formula, symmetry, case, theory, remark, result, experiment
Ga3NAs2, "Imm2, no. 44", -, optB88-vdW, -, cell volume per atom 19 Å³ per atom, -
Cu2SiO4, "I-42d, no. 122", -, GGA-PBEsol, -, calculated density 4.670 g/cc; mean nearest-neighbour (NN) spacing 1.726 angstrom; lattice constant a 6.984 angstrom; length of lattice vector c 6.390 angstrom; mean Cu-site bond distance (CN = 4) 1.935 angstrom, -
BaAuZn2Ga, "I4mm, no. 107", -, BLYP, -, DOS within ~0.2 eV of E_F 0.517 states/eV per atom, -
Li2SrPbAs2, "P-3m1, no. 164", in the Li2SrPbSb2 lattice, HSE, -, strong-absorption onset (α = 10 μm⁻¹) 1.431 eV; R(589 nm) 51.79 %; index of refraction n for 589 nm light 5.221; Im(ñ) at 589 nm 2.148; index of refraction n for 193 nm light 1.228; Im(ñ) at 193 nm 1.766, -
awaruite (Ni3Fe), -, -, HISS, -, magnetization M 1.5 μ_B/atom, "saturation moment per atom 1.2 μB (Cu3Au type, 0 K, ordered state)"
Pb7Si3, "R3m, no. 160", -, optB86b-vdW, -, DOS within ~0.2 eV of E_F 0.468 states/eV per atom, -
V2AlC MAX phase, P63/mmc, -3% uniaxial strain along [11-20], SOGGA, without LO-TO splitting, top zone-centre optical mode 758 cm-1, -
Al6P3As2Sb, P3m1, -, DFT-LDA, -, cell volume per atom 22 Å³ per atom, -
K3F2Br, "Immm, no. 71", -, GGA-PBEsol, without LO-TO splitting, top zone-centre optical mode 224 cm-1, -
ordered AlP0.25As0.75, "Pmm2, no. 25", "-4.5% [001] uniaxial strain, lateral dimensions fixed", HSE, -, computed E_gap 1.8 eV, -
ordered Mg0.75Zn0.25Te, "P-43m, no. 215", "(111) plane strained biaxially by +4.5%, remaining dimensions unchanged", r²SCAN, -, ε(0) 9, -
ordered K0.5Li0.5CuBr2, "I222, no. 23", +1% axial strain in the [010] direction, CHGNet 0.3.0 (machine-learned potential), without LO-TO splitting, top zone-centre optical mode 276 cm-1, -